DFT-LDA gives F substituting for O (FO) (6-fold site) in Sr2HfRuO6 [I4/m, no. 87] (dopant: F, 4.17%) (remark: doubtful) a density of states within about 0.4 eV of the Fermi level of 0.350 states/eV per atom, a spin polarisation near the Fermi level of -49.20 % and a net spin moment of the cell of 6.985 μB.